Compound	Symmetry	System	Functional	Remark	ΔH_f [eV/atom]	lab value
Nb5TaN6	P-6m2, No. 187	-	DFT-LDA	doubtful: it includes the strain energy of another functional's geometry	-1.58	-
TiO2	Pnma, No. 62	-	revPBE	-	-2.97	TiO2 (phase not stated): formation enthalpy -224.6 kcal/mol, or -3.247 eV/atom
MgGeSi2O6	R3, No. 146	freestanding sheet, 1L	MS2	doubtful: it includes the strain energy of another functional's geometry	-2.26	-
In2AlGa3N6	P31m, No. 157	-	WC	-	-0.65	-
NiCoFe2	Pmmm, No. 47	-	SevenNet-l3i5 (machine-learned potential)	-	-0.08	-
AlInS3	R3c, No. 161	-	DFT (PBE)	doubtful: it includes the strain energy of another functional's geometry	-0.75	-
TaSTe	F-43m, No. 216	-	DFT (PBE)	-	-0.66	-
Cd2ZnF2Br4	I4/mmm, No. 139	-	DFT (PBEsol)	-	-1.22	-